PbTi2SnO6 (P4/mmm)
functional: r2SCAN
hole mass (harmonic mean over directions): 0.439 m_e